Calculated properties

[hybrid DFT (HSE06)] polar-face SiO2/4H-SiC structure with one Si atom near the interface replaced by Al, 1.3 Å into the amorphous SiO2 from interface 2, the C face, (000-1), of 4H-SiC against SiO2, at a site bonded to 1 C + 3 O (remark: one site in one model; this method missed its lab check): defect effective U parameter centered on charge state 0 = 0.24 eV
[DFT (r2SCAN)] amorphous In-Ga-Zn-O (In:Ga:Zn = 3:1:1), O atom (bonded to 1 In, 2 Ga and 1 Zn; to 1 In, 1 Ga and 1 Zn without the defect; 3.15 Å from the defect) at interstitial H (charge -1; as H on metal; nearest metals Zn at 1.6 Å, Ga at 1.8 Å, In at 3.1 Å, In at 3.3 Å and In at 3.3 Å) (remark: such values missed their lab check; a learned potential made the glass; usually not the lowest form at this charge): ¹⁷O NMR quadrupolar coupling parameter C_Q = -1.53 MHz, EFG asymmetry parameter η = 0.58
[r2SCAN with semicore states] amorphous In-Ga-Zn-O (In:Ga:Zn = 2:1:2), O atom (bonded to 1 In, 1 Ga and 1 Zn at 1.87 to 2.12 Å), quenched structure 5, no defects (remark: such values missed their lab check; a learned potential made the glass): ¹⁷O NMR quadrupolar coupling parameter C_Q = 5.53 MHz
[LAK on r2SCAN geometries] amorphous Ga2O3, O atom (bonded to 3 Ga; 3.12 Å from the defect) at interstitial H (charge +1; as a hydroxyl; nearest metals Ga at 2.3 Å, Ga at 2.3 Å, Ga at 2.5 Å, Ga at 2.5 Å and Ga at 3.1 Å) (remark: such values missed their lab check; a learned potential made the glass): ¹⁷O NMR quadrupolar coupling parameter C_Q = 3.93 MHz
[PBEsol on HSE06 geometries] w-aluminium nitride, Ni dopant on an Al site, charge 0, spin 3/2, about C3v symmetry, nucleus: Ni with 4 N at 1.93 to 1.95 Å, part of the defect and with the most spin (remark: transition-metal guests' couplings missed their lab check; the orbital term is left out, and may be large): ⁶¹Ni anisotropic hyperfine interaction constant b (A_∥ = a + 2b) = 2.23 MHz
[HSE06-D3(BJ)//r2SCAN+rVV10 with a ωB97M-V cluster correction] (10-10) face of β-Si3N4 bearing 4.5 NH2 and 4.5 NH per 100 Å², reaction N-H* + WF6 → N-WF5* + HF (first ligand exchange), A_cell = 1.32 nm² (remark: not checked against measurements; includes a rearrangement of the surface; other bonds change too): E_ads before reaction (negative = bound) = -1.27 eV
[DFT (PBEsol)] 5-atom Mg cluster on the clean buckled-dimer Ge(100)-p(2×2) surface, no chemical reaction with the support (remark: the same calculation in r2SCAN+rVV10 missed its lab check; an atom lies within the surface; may include a change of the surface itself; a larger cell may hold a lower, longer shape; the flat form isn't level): energy difference between heaped or upright and flat-lying structures (former minus latter) = 0.89 eV
[rev-vdW-DF2] Al(CH3CH(CH2)CH3)2Cp adsorbed on Al-terminated D023-ZrAl3(110) (remark: this method missed its lab check; some starts fell apart, so it may be short-lived): energy of formation from gaseous Al(CH3CH(CH2)CH3)2Cp = -1.37 eV, formation energy referenced to solid Al and gas-phase CH4 and H2 = 9.53 eV
[transition-state theory with Eckart tunneling on ωB97M-V//ωB97X-D3(BJ)] the gas-phase ligand exchange MoO2F2 + SiCl4 → MoO2ClF + SiCl3F (remark: not checked against measurements): log10 k_HPL at 100 °C (k in cm³/molecule/s) = -23.8, log10 k_HPL at 200 °C (k in cm³/molecule/s) = -21.9, log10 k_HPL at 300 °C (k in cm³/molecule/s) = -20.6, log10 k_HPL at 400 °C (k in cm³/molecule/s) = -19.7
[DFT (PBEsol)] platinum dialuminide (PtAl2) [Fm-3m, #225], fluorite lattice, [100] tensile loading under constant 8 GPa hydrostatic confinement, all other strains free to relax, stress and strain as increments from the hydrostatic preload (remark: past the first instability in r2SCAN): σ_true at 25% tensile strain = 22.1 GPa, σ_true at 27.5% tensile strain = 24.8 GPa, σ_true at 30% tensile strain = 27.7 GPa, σ_true at 32.5% tensile strain = 30.9 GPa, σ_true at 35% tensile strain = 33.8 GPa, σ_true at 37.5% tensile strain = 36.4 GPa
[B2GP-PLYP-D3(BJ)//ωB97X-D3(BJ)] gas-phase dissociative electron attachment e⁻ + LaCl2(NEt2) → LaCl(NEt2) + Cl⁻ (remark: not checked against measurements): thermodynamic threshold energy at 0 K = 1.82 eV
[rev-vdW-DF2 on r2SCAN+rVV10 geometries] single Br atom with free-standing divacancy-containing graphene, at the penetration transition state (remark: bonds of the sheet break open): total spin moment M_s = 1 μB
[DD-PBE0 on HSE06 geometries] theta-aluminum(III) oxide, Ga–F defect pair (Ga_Al–F_O), charge 0, spin 1/2, on the Al site with 4 O at a mean 1.77 Å and the O site with 3 Al at a mean 1.83 Å, about Cs symmetry, nucleus: O with 3 Al at 1.76 to 1.88 Å, 3.19 Å from the atom with the most spin, mean of 2 alike (remark: this charge is never the stable one): isotropic hyperfine interaction with the oxygen-17 nucleus = -21.1 MHz, axial component of the ¹⁷O hyperfine tensor, (A∥ − A_iso)/2 = -2.21 MHz, ¹⁷O quadrupole coupling constant = 3.16 MHz, spin-up minus spin-down electron count in the atom's Voronoi cell = 0.027 electrons
[r2SCAN on r2SCAN+rVV10 geometries] a-ZrO2, reaction Zr-O + H2S → Zr-SH + H-O of one molecule with one Zr-O bond, attack on Zr bonded to 6 O, cleaving one typical 2.04 Å bond to O that links 3 Zr, at 106° and 142° to that bond (remark: barely checked against measurements; a learned potential made the glass; other bonds change too; probably about 0.2 eV too low, to judge by coupled cluster on molecules; the search is unsure in glasses with a metal; the attacked bond doesn't fully break): relative TS energy ΔE_TS (w.r.t. the gas-phase reactant and guest-free glass) = 3.34 eV, reaction barrier measured from the molecule's most stable state beside the bond = 0.69 eV
[r2SCAN+rVV10] freestanding anatase (I41/amd) TiO2 (101) slab with 4 cation layers, 2×1 supercell of 39 Å², on each face 1 O sites each replaced by 2 Cl (remark: the same calculation in HSE06 missed its lab check; the k-mesh can miss a band edge): mean bulk-based ionization potential (IP) of the top and bottom surfaces = 8.79 eV
[DFT (PBEsol)] isolated Cr adatom on Ti(0001) (remark: the program warned about an electronic state): d(ad–Ti), shortest, most stable site = 2.46 angstrom, z_ad − z_top(clean) at the lowest-energy site = 1.79 angstrom, adatom local spin magnetic moment, magnitude, by Hirshfeld analysis at the energetically most favorable site = 3.34 μB
[RPBE//rev-vdW-DF2] surface reaction BH3* → BH2* + H* over Rh(111) at a Me-amd coverage of 2.5 per nm², 1.57 nm² cell, Me-amd: N,N'-dimethylacetamidinate (remark: the clean surface's cell may differ in width): change in transition-state energy from the clean surface, with both energies relative to the gas = 0.29 eV
[ωB97M-V//r2SCAN+rVV10] (2×1)-reconstructed Si0.5Ge0.5(100) surface with each dimer atom capped by a single hydrogen atom, reaction Si-H* + SiH2(NEt2)2 → Si-SiH2(NEt2)* + HNEt2 (ligand exchange on a hydrogen-ended surface), in-plane supercell area 1.22 nm² (remark: not checked against measurements; a higher saddle may lie on the way; a lower path may exist; one random arrangement of the alloy; the saddle covers only part of the step): barrier height referenced to the adsorbed state = 1.16 eV, E_TS relative to separated reactants = 0.36 eV, overall kinetic barrier for reaction and desorption (largest cumulative climb between any state and a later one) = 1.16 eV
[ωB97X-D3(BJ)] gaseous WO2(OtBu)2⁺, doublet, cation of: bis(tert-butoxo)dioxotungsten: zero-point energy = 7.037 eV
[DFT (r2SCAN)] amorphous In-Ga-Zn-O (In:Ga:Zn = 5:1:6), O atom (bonded to 2 In and 2 Zn; 3.48 Å from the defect) at interstitial H (charge -1; as a hydroxyl; nearest metals Zn at 2.4 Å, Zn at 2.4 Å, Zn at 2.4 Å, Ga at 2.6 Å and In at 2.7 Å) (remark: such values missed their lab check; a learned potential made the glass; it may ionize in a larger cell; metals trap two of the electrons, and in HSE06 such forms are almost never as stable as charge +1; includes a lasting rearrangement of the glass; the sign means little, as η is near 1): ¹⁷O NMR quadrupolar coupling parameter C_Q = -0.81 MHz, EFG asymmetry parameter η = 0.98
[LC-ωPBE-D3(BJ)/SMD//B3LYP-D4] Si–Ge bond oxidation in Si(GeH3)(OH)F-GeH3 (SiGe cluster model) by aqueous H2O2, stepwise oxidation mechanism, 3 additional explicit waters, etchant concentration 1 mol/L (remark: this method missed its lab check; in ωB97M-V/SMD it lies below a neighboring minimum, so is no barrier from that side): Gibbs energy of activation for TS1 measured from the separated reactants (Si-O formation and H transfer, 25 °C) = 43.4 kJ mol⁻¹
[DFT (PBEsol)] Hf at the coincidence interface of Mo(110) with Ta-terminated WC-type TaN(0001), one solute atom per 1.05 nm², matched at 15:14 surface cells, rotated by 0.4°, TaN strained by 1.4% and -0.7% (remark: the same calculation in r2SCAN missed its lab check; an idealized interface, with no sites tried inside the TaN): Rice-Wang embrittlement energy per solute atom, signed negative for embrittlers and positive for cohesion enhancers, solute ending up on the TaN fracture surface = 0.90 eV
[a mean-field microkinetic model on r2SCAN+rVV10//rev-vdW-DF2 (worse than guessing on published processes)] Ir(C2H4)2Cp/O2/H2 thermal ALD process for Ir on Ir(100), doses: 10 Pa for 2 s then 100 Pa for 10 s then 100 Pa for 10 s, with 5 s purges (remark: this model missed its lab check; the model has no sink for the precursor's carbon, so any that stays limits growth; self-limited growth): net growth per cycle (GPC) of Ir at 100 °C = 0.56 atoms/nm², net growth per cycle (GPC) of Ir at 200 °C = 1.9 atoms/nm², net growth per cycle (GPC) of Ir at 300 °C = 1.9 atoms/nm², net growth per cycle (GPC) of Ir at 400 °C = 1.7 atoms/nm²
[rev-vdW-DF2] single Pb atom on freestanding 1H-phase NbS2 monolayer with two S vacancies on opposite faces at nearest sites (remark: not checked against measurements): penetration barrier through the sheet from the landing site = 2.47 eV
[DFT (r2SCAN)] amorphous In-Ga-Zn-O (In:Ga:Zn = 5:1:3), O atom (bonded to 3 In and 1 Zn; 2.75 Å from the defect) (the lower in shift of 2 such) at an O vacancy with one H 2.5 Å away (charge -1; as H on metal; the missing O was bonded to 2 In, 1 Ga and 1 Zn; the metals nearest to the vacant site are In at 1.8 Å, In at 1.9 Å, In at 2.7 Å, In at 3.3 Å and Ga at 3.6 Å) (remark: not checked against measurements; a learned potential made the glass; it may ionize in a larger cell; metals trap two of the electrons, and in HSE06 such forms are almost never as stable as charge +1; without the cell's charged background, about 0.2 eV higher per unit of positive charge; with the core hole its sign may differ): initial-state oxygen 1s core-electron binding energy minus its mean value in the film without defects = 0.18 eV, initial-state O 1s core-level binding energy shift relative to the same atom in the defect-free structure = 0.19 eV
[CCSD(T)//ωB97X-D3(BJ)] gas-phase dissociative ionization e⁻ + AsCl2(NHtBu) → AsCl(NHtBu) + Cl⁺ + 2 e⁻ (remark: not checked against measurements): thermodynamic threshold energy at 0 K = 16.21 eV
[harmonic transition-state theory on optB88-vdW//rev-vdW-DF2] the reaction H2O2* → OOH* + H* on Mo(110) precovered with 10.7 O per nm², 1.12 nm² cell (remark: the same calculation in rev-vdW-DF2 missed its lab check on clean surfaces' barriers; an adsorbed state may be short-lived; the layer has a lower arrangement that the search missed; only an estimate, as no saddle converged): log10 of the rate constant of the forward reaction in s⁻¹ at 200 °C = 3.7, log10 of the rate constant of the forward reaction in s⁻¹ at 300 °C = 5.3, log10 of the rate constant of the forward reaction in s⁻¹ at 400 °C = 6.3
[ωB97M-V/SMD//B3LYP-D4 with no outer waters] [WO(C2O4)(OH)(H2O)2](aq), distorted octahedral, doublet, ligand bound by 2 carboxyl O; ligand, in any protonation state: oxalate: highest occupied molecular orbital (HOMO) energy = -8.519 eV, lowest unoccupied MO energy (orbital may be spatially diffuse) = 0.046 eV, solvation energy ΔE_solv in implicit solvent = -215.8 kJ mol⁻¹, electric dipole moment (μ) = 18.65 D
[optB88-vdW//rev-vdW-DF2] the reaction CH3CH2I* → CH3CHI* + H* on Ru(0001) precovered with 11.8 F per nm², 1.02 nm² cell (remark: the same calculation in rev-vdW-DF2 missed its lab check on clean surfaces' barriers; the barrier may be far too high, as the path may not begin at the reactant's lowest pose): energy barrier for the surface reaction from the adsorbed initial state = 1.92 eV, reverse E_a relative to isolated adsorbed products = 0.23 eV, transition-state energy referenced to the vapour-phase reactant = 0.47 eV
[HSE06 on r2SCAN geometries] amorphous In-Ga-Zn-O (In:Ga:Zn = 1:1:4), O atom (bonded to 2 Ga and 2 Zn; 3.50 Å from the defect) at interstitial H (charge -1; as a hydroxyl; nearest metals Zn at 2.3 Å, Zn at 2.5 Å, Zn at 2.5 Å, Zn at 2.6 Å and Ga at 2.9 Å) (remark: such values missed their lab check; a learned potential made the glass; it may ionize in a larger cell; metals trap two of the electrons, and in HSE06 such forms are almost never as stable as charge +1; includes a lasting rearrangement of the glass): ¹⁷O NMR quadrupolar coupling parameter C_Q = -2.98 MHz
[RPBE on rescaled r2SCAN geometries] TaN [P-62m], Ar trapped at a vacancy of N, Ar next to 5 Ta and 4 N (remark: not checked against measurements; the small cell strains the interstitial, raising its energy): interstitial Ar–vacancy binding energy without zero-point correction (positive = attractive) = 1.87 eV, Ar–vacancy binding energy (relative to interstitial Ar, positive for attraction, with r2SCAN ZPE correction) = 1.89 eV
[r2SCAN with HSE06 band edges] ordered Mg0.5Zn0.5O [Pmc21, #26], Sn dopant on a Zn site, alloy with ordered site occupancies, growth conditions best suited to forming the defect, μ_Sn − μ_Sn(elemental) = 0 eV, μ_Zn − μ_Zn(elemental) = -0.43 eV (remark: the host itself is unstable; the chemical potentials are unsure; an unsure finite-size correction; not checked against measurements): formation energy E_f of the defect with charge +2 for a Fermi level at the top of the valence band = -4.00 eV, defect formation enthalpy with the Fermi energy at midgap = -0.13 eV